Computed values

* Fe7PtNi6 in P4/mmm, Co substituting for Fe (site 1 of 4), 14.3% Co: PBEsol lattice constant a 2.519 Å, lattice constant c 24.65 Å, mean distance from the doped site to its 12 nearest neighbours 2.535 Å, change in volume per atom -0.468 %
* BaMgLaRuO<sub>6</sub> in No. 82, Cs<sub>Ba</sub>, 1 of 4 replaced: r2SCAN (remark: not the ground state) lattice constant a 5.621 Å, lattice constant c 8.067 Å, mean distance from the doped site to its 12 nearest neighbours 2.907 Å, change in volume per atom 0.639 %